First-principles data

C₄H₈N₂O₂Se (P1̄, No. 2), under uniaxial strain of +3% in the [010] direction by HSE06+D3 (remark: doubtful: the differences between the cells may be largely numerical noise or rounding) => E_strained − E_unstrained 0.020 meV/atom
Al₄Ti₂Y (I4/mmm, No. 139) by DFT (LDA) => density of states N(E) averaged over approximately EF ± 0.2 eV 1.042 states/eV per atom
Cu₂AgO₄ (Imma, No. 74), -0.5% (010) biaxial strain by DFT-r2SCAN (remark: doubtful: two programs disagree under PBEsol) => a 5.957 angstrom
VWTi2C4 (R-3m) by vdW-DF3-opt2 (remark: doubtful: it includes the strain energy of another functional's geometry) => enthalpy of formation -0.65 eV per atom